Calculated properties

- NaHg₅ intermetallic (space group Cmmm, No. 65): r2SCAN meta-GGA width of hyperbolic range 0.00 eV, mean interband ε2 from 800 to 2500 nm 18